First-principles data

LDA predicts that tetragonal ordered ZnSe0.25Te0.75 [#99] has a lowest Γ-point phonon frequency excluding acoustic modes (imaginary reported as negative) of 26.95 cm-1.

PBEsol gives tetragonal NbHf2VO8 [#82] a lowest Γ-point phonon frequency excluding acoustic modes (imaginary reported as negative) of -53.87 cm-1.

PET-OMAD-S+D3(BJ) (machine-learned potential) gives LaCuOTe [P4/nmm] (remark: doubtful: it relaxed to a cell whose proportions differ from the given one's by over 8%) a lowest Γ-point phonon frequency excluding acoustic modes (imaginary reported as negative) of 14.32 cm-1.

PET-MAD-S 1.6 (machine-learned potential) predicts that orthorhombic Mg4PTe2Br [#25] has a lowest Γ-point phonon frequency excluding acoustic modes (imaginary reported as negative) of 38.60 cm-1.